With vdW-DF-C09, we obtain for tetragonal CaAg<sub>2</sub>Si<sub>2</sub> (space group I4/mmm, no. 139) an atomic volume of 18.9 Å³ per atom.